First-principles data

[rVV10] ZnN2F2 (space group C2/m), under an applied pressure of 2 GPa: frequency of the lowest Γ-point optical mode (negative values denote imaginary frequencies) = 77.03 cm^-1
[r²SCAN+D3(BJ)-ATM] Ca6SeTe2S3 (space group C2): E_f = -2.27 eV/atom